DFT results

PdZnAl in F-43m / rSCAN / density of states within about 0.2 eV of the Fermi level: 0.389 states/eV per atom / mean Fermi velocity: 10.76 10⁵ m/s